DFT results

With r2SCAN+rVV10, we obtain for Ag3SCl (R3) a ρ of 6.17 g/cm³ and a cohesive energy of the solid of 3.09 eV/atom.

Calculations on NbOClF (C2) with r2SCAN+rVV10 yield a ρ of 3.96 g/cm³, a decomposition energy (negative if stable) of 53 meV per atom and a cohesive energy of the solid of 5.55 eV/atom.

With DFT-r2SCAN, we obtain for BiPbAu (F-43m) a ρ of 11.84 g/cm³, a decomposition energy (negative if stable) of 28 meV per atom, a cohesive energy of the solid of 2.88 eV/atom and a total density of states (TDOS) at EF of 0.34 per eV per atom.

When PtB (P63/mmc) is measured, the density is 17.253 g/cm³ (X-ray). With DFT-r2SCAN, we obtain for PtB (P-3m1) a ρ of 14.73 g/cm³, a cohesive energy of the solid of 6.14 eV/atom and a total density of states (TDOS) at EF of 0.083 per eV per atom.

Calculations on Hf2Pt (I4/mmm) with DFT-r2SCAN yield a ρ of 15.89 g/cm³, a cohesive energy of the solid of 6.94 eV/atom and a total density of states (TDOS) at EF of 0.465 per eV per atom.

When NaOH (Cmcm) is measured, the density is 2.03 g/cm³. Calculations on NaOH (R3m) with DFT-r2SCAN yield a ρ of 2.22 g/cm³.

Calculations on AgTeS (P2/m) with DFT-r2SCAN yield a ρ of 5.83 g/cm³, a cohesive energy of the solid of 2.70 eV/atom and a total density of states (TDOS) at EF of 0.497 per eV per atom.

Calculations on K2NaBi (P63/mmc) with r2SCAN+rVV10 yield a ρ of 3.33 g/cm³, a decomposition energy (negative if stable) of -10 meV per atom and a cohesive energy of the solid of 1.91 eV/atom.

Calculations on TaTi3Hf2 (P-6m2) with DFT-r2SCAN yield a ρ of 9.85 g/cm³, a cohesive energy of the solid of 5.75 eV/atom and a total density of states (TDOS) at EF of 0.88 per eV per atom.

Calculations on Na4AsH (Cmc21) with DFT-r2SCAN yield a ρ of 2.25 g/cm³ and a cohesive energy of the solid of 2.01 eV/atom.

With DFT-r2SCAN, we obtain for Tl2Ba (P63/mmc) a ρ of 8.73 g/cm³, a decomposition energy (negative if stable) of -68 meV per atom, a cohesive energy of the solid of 2.58 eV/atom and a total density of states (TDOS) at EF of 0.12 per eV per atom.

Calculations on ScCuPbS3 (Cmcm) with r2SCAN+rVV10 yield a ρ of 5.80 g/cm³, a decomposition energy (negative if stable) of -10 meV per atom and a cohesive energy of the solid of 4.68 eV/atom.

Calculations on AgSbP2Se6 (R-3) with DFT-r2SCAN yield a ρ of 4.74 g/cm³, a decomposition energy (negative if stable) of -12 meV per atom and a cohesive energy of the solid of 2.93 eV/atom.

Calculations on PtMgNd2O6 (P21/c) with DFT-r2SCAN yield a ρ of 8.23 g/cm³ and a decomposition energy (negative if stable) of -46 meV per atom.

Calculations on RbNaO (P4/nmm) with r2SCAN+rVV10 yield a ρ of 3.96 g/cm³, a decomposition energy (negative if stable) of -17 meV per atom and a cohesive energy of the solid of 2.87 eV/atom.

With DFT-r2SCAN, we obtain for CdCu4Sr4 (P-3m1) a ρ of 4.47 g/cm³, a decomposition energy (negative if stable) of 50 meV per atom, a cohesive energy of the solid of 2.73 eV/atom and a total density of states (TDOS) at EF of 0.57 per eV per atom.

With DFT-r2SCAN, we obtain for Sc2SeI2 (P-3m1) a ρ of 4.87 g/cm³, a decomposition energy (negative if stable) of -32 meV per atom, a cohesive energy of the solid of 4.18 eV/atom and a total density of states (TDOS) at EF of 0.39 per eV per atom.

With DFT-r2SCAN, we obtain for UK2O4 (I4/mmm) a ρ of 5.08 g/cm³, a decomposition energy (negative if stable) of -65 meV per atom and a cohesive energy of the solid of 5.50 eV/atom.

Calculations on CaLi2P2 (I4/mmm) with DFT-r2SCAN yield a ρ of 2.25 g/cm³, a decomposition energy (negative if stable) of 18 meV per atom, a cohesive energy of the solid of 3.36 eV/atom and a total density of states (TDOS) at EF of 0.03 per eV per atom.

Calculations on BiRuTh (F-43m) with DFT-PBEsol yield a ρ of 11.88 g/cm³ and a total density of states (TDOS) at EF of 2.15 per eV per atom.

As measured, Cs2Se (phase not stated) has a density of 4.39 g/cm³ (pycnometric) and a cohesive energy of 2.85 eV per atom (heats of formation). Calculations on Cs2Se (Pnma) with r2SCAN+rVV10 yield a ρ of 4.47 g/cm³, a decomposition energy (negative if stable) of -177 meV per atom and a cohesive energy of the solid of 2.74 eV/atom.

Calculations on LiPt2Cu (P63/mmc) with DFT-r2SCAN yield a ρ of 14.00 g/cm³, a decomposition energy (negative if stable) of 47 meV per atom, a cohesive energy of the solid of 4.60 eV/atom and a total density of states (TDOS) at EF of 0.33 per eV per atom.

With r2SCAN+rVV10, we obtain for K2PtAs2 (Cmcm) a ρ of 4.78 g/cm³ and a cohesive energy of the solid of 3.41 eV/atom.

Calculations on TlK2AsS3 (Cm) with DFT-r2SCAN yield a ρ of 3.81 g/cm³, a decomposition energy (negative if stable) of 30 meV per atom and a cohesive energy of the solid of 3.08 eV/atom.